Formula	Case	Functional	Remark	Hf 4f7/2 binding energy (referenced to the vacuum level of the adsorbate-free surface, calibrated to one measured line) [eV]
bare monoclinic-phase HfO<sub>2</sub> (001) substrate	surface Hf atom (bonded to 4 O, and to 2 O of the adsorbate; 0.8 Å below the adsorbate-free surface's top heavy atom) beside reacted acetylacetone (enol) (split into C5H7O2 (on Hf) and H (on O)), coverage 0.95 per nm²	HSE06 ΔSCF on r2SCAN+rVV10 geometries	its lab check passed, but had no case like this; the surface is metastable, as it has a lower form; its calibration, in a metal, may not carry over; other products may be lower; less sure for a transition metal in a compound	22.10